compound  symmetry  case  functional  remark  result  measured
CdMgSe2 (110)  I-42d, tetragonal  10.6-Å-thick slab  GGA-PBEsol  -  electron affinity 4.07 eV  -
Si2GeSn  P-4m2, tetragonal  neutral interstitial tin (Sn_i), (001) biaxial strain ε = +2%, 32-atom cell, relative to the pure elements  LDA  doubtful: it includes the strain energy of another functional's geometry  E_f 2.82 eV  -
NbWS3Se  Cm  sheet, 1 layer  PBE+D3(BJ)  -  cleaving energy 0.61 J m⁻²  -
beta-Si3N4 (0001)  -  4.4-Å-thick slab  HSE06@PBE  -  electron affinity 4.15 eV  Si3N4 (amorphous): electron affinity 2.1 eV
VCo2Al  Fm-3m  neutral V vacancy, 32-atom cell  r²SCAN+rVV10  -  DOS within ~0.4 eV of E_F 0.479 states/eV per atom; total spin magnetic moment of the cell 11 μ_B; largest atomic spin magnetic moment 1.045 μ_B  -
zinc-blende AlP  F-43m, cubic  -  r²SCAN  -  longitudinal sound velocity v_l (polycrystalline) 8.271 km s⁻¹; transverse elastic wave velocity in the polycrystal 4.711 km s⁻¹; Θ_D (elastic) 569.8 K  Debye temperature 687 K (300 K)
Zr2Se3S  -  2D sheet  GGA-PBE  doubtful: the cell and its end members may not have kept one structure  ΔE_mix vs. isostructural 2D ZrS2 and 2D ZrSe2 1.491 meV per atom  -
ZnSiN2  P3m1, trigonal  -  HSEsol  -  calculated lowest direct bandgap 2.059 eV  -